First-principles data

ωB97M-V//ωB97X-D3(BJ) gives the gas-phase dissociation CuF(hfac)⁺ → Cu(hfac) + F⁺ (hfac: hexafluoroacetylacetonato) (remark: not checked against measurements; the double hybrid and the other functionals disagree; a ground state's spin is unsure) an E_diss at 0 K of 10.96 eV.
ωB97M-V//ωB97X-D3(BJ) gives the gas-phase dissociation Hf(NMe2)3(SMe)⁻ → Hf(NMe2)2(SMe)⁻ + NMe2 (remark: not checked against measurements; the ion is at best metastable) an E_diss at 0 K of 3.55 eV.